DFT results

Task: estimate the DFT-LDA result for polar orthorhombic (Pca21) Hf0.5Zr0.5O2 with V on 12.5% of the cation sites and N on 6.25% of the anion sites (stress-free, one quasi-random Hf14Zr14V4O60N4 cell) (remark: not checked against measurements).
Answer: mean optical dielectric constant 5.79

Q: What does HSE06-D3(BJ)//r2SCAN+rVV10 give for the etch step (*Si)SiCl3 → *SiCl + SiCl2(g) (SiCl2 leaving; once the site has reacted with 2 HCl) on hydrogen-terminated silicon (110) with one Si-H bond per top-layer atom (in-plane cell area of 1.25 nm²) (remark: its k-points omit Γ, so the gap may be too wide; may include the relief of strain in an etched pit)?
A: The calculated post-step slab gap (thin slab, incl. surface states, free of gaseous products) is 2.54 eV, the vacuum-referenced energy of the slab's highest occupied state after reaction and desorption of any volatile product is -5.64 eV and the slab LUMO energy vs. vacuum after reaction, with any gas-phase product removed is -3.09 eV.

Q: What does RPBE give for Cu replacing Si at the (112)[1-10] STGB in C11b WSi2 (area per solute atom of 0.82 nm²) (remark: not checked against measurements)?
A: The Rice-Wang ΔW_sep per solute, most favorable free-surface site on either side of the fracture (< 0 embrittling) is 0.60 eV.

Q: What does r2SCAN-D4//PBE0-D3(BJ) give for the gas-phase reaction SiI3OCH3 → SiI2OCH3 + I?
A: The enthalpy change for the reaction at 298 K is 275.1 kJ/mol.

Task: estimate the r2SCAN+rVV10 result for the reaction HF(g) → F(surface) + 1/2 H2(g) on tungsten (110) surface, bare before adsorption, with 21.2 × 10¹⁴ F atoms/cm² adsorbed (cell area 0.85 nm²) (remark: this method missed its lab check; a rebuilt layer, which a real surface needn't reach).
Answer: integral reaction energy at this coverage, averaged from zero coverage -1.08 eV

Task: estimate the LAK with a full core hole on r2SCAN geometries result for an O atom (of a hydroxyl; neighbours Ga at 1.85 Å (which has 5 O), Ga at 2.04 Å (5 O); H at 0.982 Å; 0.98 Å from the defect) at interstitial H (charge +1; as a hydroxyl; nearest metals Zn at 2.4 Å, Ga at 2.4 Å, Ga at 2.5 Å, Ga at 2.5 Å and Zn at 2.6 Å) in amorphous InGaZnO_x (In/Ga/Zn molar ratio 1/3/6) (smeared by 1 eV, energy axis anchored to the peak position measured for ZnO) (remark: such values missed their lab check; a learned potential made the glass; includes a lasting rearrangement of the glass).
Answer: X-ray absorption onset E_onset at the O K edge (0.25 Mb criterion) 534.18 eV, centre of gravity of the oxygen K-edge X-ray absorption spectrum over 528–548 eV 539.80 eV and energy of the absorption maximum in the single-peaked O K-edge spectrum 538.4 eV

Q: What does LAK ΔSCF on r2SCAN geometries give for an In atom (with a share of the trapped electrons; neighbours O at 2.22, 2.24 and 2.36 Å; nearest metal Ga at 3.05 Å; 2.69 Å from the defect) at interstitial H (charge -1; as a hydroxyl; nearest metals Zn at 2.5 Å, In at 2.5 Å, In at 2.7 Å, Zn at 2.7 Å and Zn at 2.8 Å) in a-InGaZnO4 model prepared by cooling at 270 K/ps (remark: not checked against measurements; a learned potential made the glass; the structure isn't a minimum in HSE06; it may ionize in a larger cell; metals trap two of the electrons, and in HSE06 such forms are almost never as stable as charge +1; includes a lasting rearrangement of the glass; without the cell's charged background, about 0.2 eV higher per unit of positive charge)?
A: The In 3d BE shift vs. mean In BE of the defect-free film is -0.70 eV.

Q: What does r2SCAN+rVV10 give for a C atom (in CHO2; bonded to H and 2 O) of reacted HCOOH (split into CHO2 (on Al) and H (on N)) on AlN(10-10) (clean surface) (adsorption density 1.08 nm⁻²) (remark: other products may be lower)?
A: The r(C-H) is 1.10 Å, the min. C-O bond distance is 1.25 Å, the largest bonded C–O distance is 1.27 Å and the height above the topmost non-hydrogen atom of the adsorbate-free surface is 2.3 Å.

Q: What does r2SCAN+rVV10 give for acetylacetone (enol) adsorbed on bare platinum(111) (supercell area of 1.07 nm²) (remark: its electronic state is in doubt)?
A: The adsorption energy of the intact molecule, negative when bound is -1.52 eV.

Task: estimate the HSE06 ΔSCF result for an N atom (bonded to 4 Ga at 1.94 to 1.97 Å; 1.5 Å into the GaN from the interface at the Ga face (0001) of GaN) in a stack of Al2O3 on GaN(0001) (remark: atoms' shifts narrowly missed their lab check; one small model of the interface; the glass has partly ordered).
Answer: N 1s CLS vs. mean BE inside GaN 0.03 eV

Q: What does CCSD(T)//PBE0-D3(BJ) give for the gas-phase reaction In(nBu)Cl2 → InCl2 + nBu (remark: not checked against measurements)?
A: The bond dissociation energy at 298 K (as an enthalpy) is 256.2 kJ/mol.

Q: What does CCSD(T)//ωB97X-D3(BJ) give for the gas-phase dissociative ionization e⁻ + CHFI2 → CHI2⁺ + F + 2 e⁻?
A: The thermodynamic energy threshold E_thr at 0 K is 12.12 eV.

Task: estimate the r2SCAN+rVV10 result for a C atom (in CH3Cl3MoO; bonded to 3 H and O) of the adsorbed product of the step O-MoCl4* + MeOH → O-MoCl3(OMe)* + HCl (earlier: MoCl5 binds at O-H and loses Cl as HCl) on α-cristobalite SiO2(101) with 4.9 single silanols per nm² (coverage 0.61 per nm²) (remark: the product may have lower forms).
Answer: r(C-H) 1.09 Å, r(C-O) 1.40 Å and height above the topmost non-hydrogen atom of the adsorbate-free surface 2.7 Å

Task: estimate the harmonic transition-state theory on r2SCAN+rVV10//rev-vdW-DF2 result for the surface reaction RuO3(OH)_ads → RuO3_ads + OH_ads over Ru(10-11) (remark: the same calculation in rev-vdW-DF2 missed its lab check on barriers).
Answer: log10(k_rev/s⁻¹) at 300 °C, per site at unit coverages 7.4

Task: estimate the PBE0-D3(BJ)//ωB97X-D3(BJ) result for e + IrI(CO)2 → CO + IrI(CO)+ + 2e (dissociative ionization, gas phase) (remark: not checked against measurements).
Answer: thermodynamic energy threshold E_thr at 0 K 11.30 eV

Q: What does r2SCAN molecular dynamics give for the silicon recoil atom in trisilicon tetranitride (β-Si3N4 crystal structure, CN = 4 (N), 182-atom box at 0 K, knocked ca. 3° off [10-10], 51° from a direct hit on a bonded neighbour, Si atom 2.8 Å downrange at a lateral offset of 1.1 Å, single run with E_PKA = 35.7 eV)?
A: The instantaneous KE of the primary recoil (t = 3.59 fs) is 30.66 eV, the instantaneous KE of the primary recoil (t = 5.06 fs) is 27.23 eV, the instantaneous KE of the primary recoil (t = 7.39 fs) is 22.83 eV, the instantaneous KE of the primary recoil (t = 10.83 fs) is 17.69 eV, the instantaneous KE of the primary recoil (t = 16.9 fs) is 9.70 eV and the instantaneous KE of the primary recoil (t = 24.93 fs) is 5.14 eV.

Task: estimate the r2SCAN ΔSCF on r2SCAN+rVV10 geometries result for a surface Hf atom (bonded to 6 O, and to N of the adsorbate; 3.0 Å below the adsorbate-free surface's top heavy atom) beside reacted Sn(NMe2)4 (turned into C8H25N4Sn (with H from the slab, on Hf and O)) on amorphous HfO2 surface with OH at an areal density of 6.7 nm⁻² (adsorption density 0.84 nm⁻²) (remark: its lab check passed, but had no case like this; one small patch, and a learned potential made the glass; its calibration, in a metal, may not carry over; other products may be lower; less sure for a transition metal in a compound).
Answer: binding energy Eb of the hafnium 4f7/2 level with respect to the vacuum level of the surface without adsorbates (calibrated to one measured line) 20.92 eV

Q: What does rev-vdW-DF2 give for NH on Te's site in free-standing monolayer 2H-MoTe2 (remark: not checked against measurements)?
A: The formation energy when neutral (from N2 gas, H2 gas and solid Te) is -0.34 eV.

Q: What does r2SCAN on HSE06 geometries give for a vacancy of O next to interstitial H in Si2N2O (Cmc21) (charge -2, spin 1/2, about C1 symmetry, nucleus: N with 3 Si at 1.70 to 1.83 Å, 3.46 Å from the atom with the most spin)?
A: The ¹⁴N nuclear quadrupole coupling constant is -2.03 MHz and the Voronoi atomic spin population ρ is 0.055 electrons.

Task: estimate the optB88-vdW//PBE0-D3(BJ) result for the gas-phase reaction CH3CH(CH3)NCHCH3 → CH3CHCH2 + CH3CHNH (remark: not checked against measurements).
Answer: enthalpy change for the reaction at 298 K 87.7 kJ/mol

Task: estimate the PBEsol ΔSCF on r2SCAN+rVV10 geometries result for a Cl atom (in CH3Cl2Si; bonded to Si; one of 2 alike) of reacted SiMeCl3 (split into CH3Cl2Si (on O) and Cl (with no bond to the surface)) on amorphous Al2O3 surface with OH at an areal density of 7.2 nm⁻² (adsorption density 0.90 nm⁻²) (remark: not checked against measurements; one small patch, and a learned potential made the glass; the surface is metastable, as it has a lower form; other products may be lower).
Answer: core-level Cl 2p3/2 binding-energy shift (relative to Cl bonded to Si in gaseous SiMeCl3) -1.27 eV

Q: What does DFT-LDA give for Ba-doped tetragonal (P42/nmc) Hf0.5Zr0.5O2 with Ba on 3.12% of cation sites and compensating vacancies on 1.56% of O sites (in-plane lattice fixed to the polar phase's (111) plane at -2% biaxial strain, most stable orientation of this phase, one Zr16Hf15BaO63 special quasirandom structure) (remark: not checked against measurements; the tetragonal cell is distorted, and is tetragonal only on average)?
A: The mean optical dielectric constant is 5.32.

Q: What does HSE06-D3//r2SCAN+rVV10 give for MoO2Cl2* on bixbyite In2O3(111) fluorinated with 3.4 bridging F per nm² (non-dissociative adsorption, θ = 0.56 nm⁻²) (remark: not checked against measurements; a bond of the surface opens)?
A: The adsorption energy E_ads (negative = exothermic) is -1.89 eV.

Q: What does RPBE + harmonic transition-state theory on rescaled r2SCAN geometries and vibrations give for interstitial O diffusion in orthorhombic iridium monosilicide (No. 62) (slowest axis ∥ [100]) (remark: not checked against measurements; one hop wasn't confirmed by a DFT saddle, so a barrier may be higher; most of the impurity would be trapped at vacancies, so a measured diffusivity would be lower)?
A: The log10 diffusivity (m²/s, T = 100 °C) is -19.5, the log10 diffusivity (m²/s, T = 400 °C) is -13.7, the log10 diffusivity (m²/s, T = 800 °C) is -11.0, the activation energy for diffusion from the Arrhenius slope at 400 °C is 0.97 eV and the log₁₀ of the diffusivity prefactor in m²/s at 400 °C is -6.5.